Simulation summary

compound; case; functional; remark; surface reaction barrier starting from the adsorbed state [eV]; saddle-point energy relative to the isolated reactants [eV]
methyl-terminated amorphous SiO2 with residual OH (2.8 Si-CH3 and 1.4 OH per nm²), a model of SiOCH; reaction O-H* + Mo(NtBu)2(NMe2)2 → O-Mo(NtBu)2(NMe2)* + HNMe2 (Mo(NtBu)2(NMe2)2 = bis(tert-butylimido)bis(dimethylamido)molybdenum), 1.45 nm² cell; HSE06-D3(BJ)//r2SCAN+rVV10; "r2SCAN+rVV10 missed its lab check on barriers; one patch of a glass that a learned potential made; the slab may have a lower form"; 0.22; -0.93